{"compound": "TiCoH3", "space_group": "Cmcm", "method": "r2SCAN meta-GGA", "net spin moment [μB per atom]": 0.00}
{"compound": "Pd3Cd", "space_group": "I4/mmm", "method": "r2SCAN meta-GGA", "twice the first moment of the Eliashberg function α²F(ω) [meV²]": 32, "α²F-weighted log-average phonon energy from r2SCAN [meV]": 12.3}